Computed values

Crystal, System, Theory, Remark, Result
gas-phase reaction Cr(CO)5(N2) → Cr(CO)5 + N2, -, a collision-limit estimate on r²SCAN-D4//PBE0-D3(BJ), not checked against measurements, upper-limit estimate of log10(k∞ / s⁻¹) at T = 200 °C 6.7; upper-limit estimate of log10(k∞ / s⁻¹) at T = 300 °C 8.6; upper-limit estimate of log10(k∞ / s⁻¹) at T = 400 °C 9.9
gas-phase reaction WCl5(OH) → WCl5 + OH, -, a collision-limit estimate on ωB97M(2)//PBE0-D3(BJ), not checked against measurements; spin-orbit coupling is treated only roughly, upper-limit estimate of log10(k∞ / s⁻¹) at T = 200 °C -13.4; upper-limit estimate of log10(k∞ / s⁻¹) at T = 300 °C -8.0; upper-limit estimate of log10(k∞ / s⁻¹) at T = 400 °C -4.3
the gas-phase reaction V(NEtMe)4 → V(NEtMe)3 + NEtMe, -, a collision-limit estimate on PBE0-D3(BJ), not checked against measurements, upper-limit estimate of log10(k∞ / s⁻¹) at T = 200 °C -9.2; upper-limit estimate of log10(k∞ / s⁻¹) at T = 300 °C -4.0; upper-limit estimate of log10(k∞ / s⁻¹) at T = 400 °C -0.4
gas-phase reaction MnCp(CO)2(py) → MnCp(CO)2 + pyridine, py: pyridine, a collision-limit estimate on ωB97M-V//PBE0-D3(BJ), "not checked against measurements; unsure, as CCSD(T) disagrees; a ground state's spin is unsure", upper-limit estimate of log10(k∞ / s⁻¹) at T = 200 °C 7.5; upper-limit estimate of log10(k∞ / s⁻¹) at T = 300 °C 9.8; upper-limit estimate of log10(k∞ / s⁻¹) at T = 400 °C 11.4
gas-phase reaction Mo(NtBu)2(NEtMe)2 → Mo(NtBu)2(NEtMe) + NEtMe, -, a collision-limit estimate on PBE0-D3(BJ), not checked against measurements, upper-limit estimate of log10(k∞ / s⁻¹) at T = 200 °C -12.3; upper-limit estimate of log10(k∞ / s⁻¹) at T = 300 °C -6.5; upper-limit estimate of log10(k∞ / s⁻¹) at T = 400 °C -2.3
gas-phase reaction AuCl(NCMe) → AuCl + MeCN, NCMe: acetonitrile, a collision-limit estimate on PBE0-D3(BJ), not checked against measurements, upper-limit estimate of log10(k∞ / s⁻¹) at T = 200 °C -2.4; upper-limit estimate of log10(k∞ / s⁻¹) at T = 300 °C 1.1; upper-limit estimate of log10(k∞ / s⁻¹) at T = 400 °C 3.6
gas-phase reaction ZrCl3(NHEt) → ZrCl3 + NHEt, -, a collision-limit estimate on CCSD(T)//PBE0-D3(BJ), not checked against measurements, upper-limit estimate of log10(k∞ / s⁻¹) at T = 200 °C -25.5; upper-limit estimate of log10(k∞ / s⁻¹) at T = 300 °C -17.7; upper-limit estimate of log10(k∞ / s⁻¹) at T = 400 °C -12.3
the gas-phase reaction SiMe3(NHtBu) → SiMe3 + NHtBu, -, a collision-limit estimate on ωB97M(2)//PBE0-D3(BJ), not checked against measurements, upper-limit estimate of log10(k∞ / s⁻¹) at T = 200 °C -27.7; upper-limit estimate of log10(k∞ / s⁻¹) at T = 300 °C -19.4; upper-limit estimate of log10(k∞ / s⁻¹) at T = 400 °C -13.5
gas-phase reaction W(CO)5(py) → W(CO)5 + pyridine, py: pyridine, a collision-limit estimate on ωB97M-V//PBE0-D3(BJ), not checked against measurements, upper-limit estimate of log10(k∞ / s⁻¹) at T = 200 °C 1.8; upper-limit estimate of log10(k∞ / s⁻¹) at T = 300 °C 4.8; upper-limit estimate of log10(k∞ / s⁻¹) at T = 400 °C 6.9
gas-phase reaction [MoCp(CO)3]2 → 2 MoCp(CO)3, -, a collision-limit estimate on ωB97M(2)//PBE0-D3(BJ), not checked against measurements, upper-limit estimate of log10(k∞ / s⁻¹) at T = 200 °C -0.5; upper-limit estimate of log10(k∞ / s⁻¹) at T = 300 °C 3.4; upper-limit estimate of log10(k∞ / s⁻¹) at T = 400 °C 6.1
gas-phase reaction Ge(NMe2)2(OH)2 → Ge(NMe2)2(OH) + OH, -, a collision-limit estimate on ωB97M-V//PBE0-D3(BJ), not checked against measurements, upper-limit estimate of log10(k∞ / s⁻¹) at T = 200 °C -29.0; upper-limit estimate of log10(k∞ / s⁻¹) at T = 300 °C -20.7; upper-limit estimate of log10(k∞ / s⁻¹) at T = 400 °C -14.9
gas-phase reaction SiPh(NMe2)3 → Si(NMe2)3 + Ph, -, a collision-limit estimate on PBE0-D3(BJ), not checked against measurements, upper-limit estimate of log10(k∞ / s⁻¹) at T = 200 °C -25.0; upper-limit estimate of log10(k∞ / s⁻¹) at T = 300 °C -17.0; upper-limit estimate of log10(k∞ / s⁻¹) at T = 400 °C -11.5
the gas-phase reaction InCl2 → InCl + Cl, -, a collision-limit estimate on r²SCAN-D4//PBE0-D3(BJ), not checked against measurements, upper-limit estimate of log10(k∞ / s⁻¹) at T = 200 °C -7.1; upper-limit estimate of log10(k∞ / s⁻¹) at T = 300 °C -3.2; upper-limit estimate of log10(k∞ / s⁻¹) at T = 400 °C -0.5
gas-phase reaction Zn(OiPr)2 → Zn(OiPr) + OiPr, -, a collision-limit estimate on r²SCAN-D4//PBE0-D3(BJ), not checked against measurements, upper-limit estimate of log10(k∞ / s⁻¹) at T = 200 °C -17.6; upper-limit estimate of log10(k∞ / s⁻¹) at T = 300 °C -11.1; upper-limit estimate of log10(k∞ / s⁻¹) at T = 400 °C -6.5
the gas-phase reaction GaCl3(py) → GaCl3 + pyridine, py: pyridine, a collision-limit estimate on PBE0-D3(BJ), not checked against measurements, upper-limit estimate of log10(k∞ / s⁻¹) at T = 200 °C 2.0; upper-limit estimate of log10(k∞ / s⁻¹) at T = 300 °C 4.8; upper-limit estimate of log10(k∞ / s⁻¹) at T = 400 °C 6.7
gas-phase reaction Zn(acac)2(py) → Zn(acac)2 + pyridine, "acac: acetylacetonato, py: pyridine", a collision-limit estimate on ωB97M(2)//PBE0-D3(BJ), not checked against measurements, upper-limit estimate of log10(k∞ / s⁻¹) at T = 200 °C 12.9